| crystal | system | method | remark | result |
|---|---|---|---|---|
| Y-doped GaAs (F-43m, 3.4×10²⁰ cm⁻³, 1.56% of Ga sites substituted) | periodic neutral impurities, r2SCAN lattice of the undoped host, spin-orbit coupling neglected | TASK on r2SCAN geometries | not checked against measurements | position of the L conduction-band minimum relative to E_c before doping 0.338 eV; doping-induced change in the conduction valley offset E_L − E_c -0.002 eV |
| GaP:Ge (F-43m, [Ge] = 1.5×10²¹ cm⁻³, 6.25% of the Ga sublattice) | periodic neutral impurities, r2SCAN lattice of the undoped host, spin-orbit coupling neglected | TASK on r2SCAN geometries | not checked against measurements; its carriers are neither clearly free nor bound | position of the L conduction-band minimum relative to E_c before doping 0.239 eV; Γ-valley energy relative to the conduction band minimum in the undoped host 0.808 eV |